Simulation summary

an O vacancy in amorphous InGaZnO4 of low density (5.53 g/cm³) (168-atom sample no. 5, Fermi level at the conduction band minimum, against ½O2) was studied in DD-PBE0 (remark: a learned potential made the glass; not checked against measurements), where its formation energy of the most favorable site in the 0 charge state equals 2.64 eV.